At the HSE06 on r2SCAN geometries level, an O atom (bonded to 1 In and 3 Zn; 3.00 Å from the defect) at an O vacancy holding one H (charge +1; as H on metal; the missing O was bonded to 1 In and 3 Zn; nearest metals Zn at 2.0 Å, Zn at 2.0 Å, In at 2.4 Å, Zn at 2.4 Å and Zn at 3.2 Å) in amorphous In-Zn mixed oxide with a molar In-to-Zn ratio of 1:3 (remark: such values missed their lab check; a learned potential made the glass) shows a ¹⁷O QCC (C_Q) of -1.32 MHz.
At the HSE06 on r2SCAN geometries level, Zr-substituted InGaZnO$_{4}$ (R3m, 11.1% of the In sublattice, 1.4×10²¹ cm⁻³) (non-SOC calculation, crystal with distinct Ga and Zn layers, ordered array of charge-neutral dopants, undoped lattice constants from r2SCAN) (remark: not checked against measurements) shows a Fermi level relative to the conduction band minimum of the undoped host at the same electron concentration with a jellium background of 1.374 eV.
According to r2SCAN+rVV10 with PBEsol's Born charges and ε∞, rutile TiO2 with 1 Al for Ti and 1 Ta for Ti in 8 formula units (lowest arrangement found, (110) film clamped to the lattice of SnO2, space group Cm, the ideal rutile cell's axes a ≤ b, single domain at 0 K and fixed strain) (remark: this method missed its lab check; functionals give different space groups; for one orientation of the dopants; the cell is polar, so this may be a frozen ferroelectric's response; undoped rutile TiO2 comes out much too soft) has a lowest principal value of the static dielectric constant κ of 52.3, an intermediate principal value of the static permittivity tensor of 76.9 and a largest eigenvalue of the static dielectric tensor of 122.
According to transition-state theory on rev-vdW-DF2//r2SCAN+rVV10, the reaction AsH3(g) → AsH2* + H* (dissociative adsorption) at the two atoms of one dimer (bare Si and bare Si) on clean Si(001)-2×1, with one Ge atom just under the site (2.36 nm² cell) (remark: r2SCAN+rVV10 missed its lab check on barriers) has a log10[k(800 °C)/s⁻¹], starting from the adsorbed state of 10.3 and a log10[k(1000 °C)/s⁻¹], starting from the adsorbed state of 10.7.